DFT results

1. SnSeTe, sheet: LDA (remark: doubtful) work function 5.7 eV
2. trigonal Zr3IrRhNiAl3 in No. 143: r2SCAN density of states within about 0.4 eV of the Fermi level 0.491 states/eV per atom
3. trigonal CuPd6AuSn4(10-10) slab in No. 164, t_film = 3.9 Å: rev-vdW-DF2 work function 4.5 eV
4. tetragonal SrInN in No. 129: PBEsol lowest optical phonon at the zone centre (negative if imaginary) 86.73 cm⁻¹
5. monoclinic Mg2ZnNiO4 in No. 6: HSE06 theoretical band gap 2.2 eV
6. orthorhombic TaVSi(001) slab in No. 62, t_film = 3.9 Å: HSE12s theoretical band gap 0.0 eV
7. Ta2RhCo in Pmmm: optB88-vdW volume 15 Å³/atom
8. tetragonal HfNi2B2 in No. 139, neutral B-on-Ni antisite defect (BNi), vs. pure elements, 25 atoms/cell: PBEsol formation energy 1.1 eV
9. cubic RhZnSn in No. 216, neutral Zn interstitial (Zn_i), 24 atoms/cell: HSE06 density of states within about 0.4 eV of the Fermi level 0.326 states/eV per atom
10. tetragonal Hf2PdCu2 in No. 127, Ni-for-Pd substitution (NiPd), 1 in every 6 substituted: optB86b-vdW density of states within about 0.4 eV of the Fermi level 0.805 states/eV per atom
11. tetragonal Zr4FeAg(110) slab in No. 124, t_film = 9.2 Å: PET-OMat-S (machine-learned potential) surface energy 1.1 J/m2
12. pyrochlore Lu2Zr2O7 in Fd-3m: PBEsol formation energy -3.5 eV/atom
13. LaPtAuAl2, (100) film, about 9 Å thick (on the ordered crystal's own axes), with Cd for the outermost Al: HSEsol work function 3.9 eV
14. orthorhombic InPd4Sb3(010) slab in No. 44, t_film = 11.2 Å: rMS-RPBEl theoretical band gap 0.0 eV
15. rhombohedral MgCdSeTe in No. 160: r2SCAN hole mass (harmonic mean over directions) 0.316 m_e
16. orthorhombic Pd8Zn3P2(010) slab in No. 65, t_film = 12.7 Å: PET-OMAD-S (machine-learned potential) surface energy 1.6 J/m2